Simulation summary

Heusler Ni2MnGe [Fm-3m] was studied in r2SCAN, where its reflectance (450 nm) equals 37 %, its reflectance (550 nm) equals 48 %, its reflectance (633 nm) equals 42 % and its reflectance (650 nm) equals 40 %.

TiTa2W2Mo4 [#12] was studied in r2SCAN, where its reflectance (450 nm) equals 56 %, its reflectance (550 nm) equals 57 %, its reflectance (633 nm) equals 59 % and its reflectance (650 nm) equals 59 %.

BaNiIn4 [Pmma] was studied in r2SCAN, where its reflectance (450 nm) equals 58 %, its reflectance (550 nm) equals 60 %, its reflectance (633 nm) equals 62 % and its reflectance (650 nm) equals 62 %.

Within r²SCAN+rVV10, La8P3S5 [R-3m] is found to have a reflectance (450 nm) of 25 %, a reflectance (550 nm) of 15 %, a reflectance (633 nm) of 6 % and a reflectance (650 nm) of 5 %.

La3Ir2In3 [#12] was studied in r2SCAN, where its reflectance (450 nm) equals 46 %, its reflectance (550 nm) equals 51 %, its reflectance (633 nm) equals 53 % and its reflectance (650 nm) equals 54 %.

Ba4AgIn2 [#139] was studied in r2SCAN, where its reflectance (450 nm) equals 40 %, its reflectance (550 nm) equals 45 %, its reflectance (633 nm) equals 51 % and its reflectance (650 nm) equals 51 %.

ScNiZn3 [Pm-3m] was studied in r2SCAN, where its reflectance (450 nm) equals 48 %, its reflectance (550 nm) equals 56 %, its reflectance (633 nm) equals 67 % and its reflectance (650 nm) equals 68 %.

TaMoMn4 [#216] was studied in r2SCAN, where its reflectance (450 nm) equals 55 %, its reflectance (550 nm) equals 56 %, its reflectance (633 nm) equals 58 % and its reflectance (650 nm) equals 58 %.

Within r2SCAN, MgNi3B [#221] is found to have a reflectance (450 nm) of 44 %, a reflectance (550 nm) of 55 %, a reflectance (633 nm) of 62 % and a reflectance (650 nm) of 63 %.

Within r²SCAN+rVV10, Ba2Sn2Sb2P [#12] is found to have a reflectance (450 nm) of 50 %, a reflectance (550 nm) of 41 %, a reflectance (633 nm) of 41 % and a reflectance (650 nm) of 41 %.

Y2Ru2Si2B [#12] was studied in r2SCAN, where its reflectance (450 nm) equals 44 %, its reflectance (550 nm) equals 44 %, its reflectance (633 nm) equals 41 % and its reflectance (650 nm) equals 41 %.

Within r2SCAN, ZrPt2Zn [#59] is found to have a reflectance (450 nm) of 50 %, a reflectance (550 nm) of 52 %, a reflectance (633 nm) of 54 % and a reflectance (650 nm) of 54 %.

SmSbTe [P4/nmm] was studied in r²SCAN+rVV10, where its reflectance (450 nm) equals 41 %, its reflectance (550 nm) equals 29 %, its reflectance (633 nm) equals 36 % and its reflectance (650 nm) equals 38 %.

Within r2SCAN, CaPt5P2 [#71] is found to have a reflectance (450 nm) of 44 %, a reflectance (550 nm) of 46 %, a reflectance (633 nm) of 49 % and a reflectance (650 nm) of 48 %.

Within r2SCAN, CaLaY2 [#160] is found to have a reflectance (450 nm) of 60 %, a reflectance (550 nm) of 58 %, a reflectance (633 nm) of 57 % and a reflectance (650 nm) of 58 %.

Ag3Ga [#44] was studied in r2SCAN, where its reflectance (450 nm) equals 78 %, its reflectance (550 nm) equals 75 %, its reflectance (633 nm) equals 76 % and its reflectance (650 nm) equals 76 %.